compound	space group	case	theory	remark	result
ScZrPd4Ga2	P-6m2, hexagonal	neutral Sc antisite on the Zr site, 32-atom supercell	GGA-PBEsol	-	average DOS within approximately ±0.4 eV of the Fermi level 0.564 states/eV per atom
Ta2NbRu	Fm-3m, cubic	neutral missing Ru atom, relative to the pure elements, supercell of 32 atoms	DFT-LDA	doubtful: it includes the strain energy of another functional's geometry	formation energy E_f 4.82 eV
Cu2SnCl6	R3, rhombohedral	-	r²SCAN+D3(BJ)	-	lattice constant a 6.355 Å; c 17.65 Å
LaCuAuGe2	I-4m2, tetragonal	-	GGA-PBEsol	without LO-TO splitting	top zone-centre optical mode 246 cm⁻¹
AlB3P3As	Pm, monoclinic	Se substituting for As, 1 of 8 replaced	r2SCAN meta-GGA	-	substitution energy 1.24 eV
KSrRhH6	F-43m, cubic	(110) slab, 8.1 Å slab	mBEEF	-	ionization potential 5.39 eV
KLiS	-	thin (100)-oriented layer, approximately 13 Å thick	GGA-PBEsol	-	lattice constant a 4.269 Å; length of lattice vector b 6.910 Å; average nearest-neighbor distance ⟨dNN⟩ 2.635 Å; thickness d from the bottommost to the topmost atom 10.83 Å
NbAsSe5	P2_1/m, monoclinic	two-dimensional structure, 1 layer thick	HSE06+D3(BJ)	-	work function 4.82 eV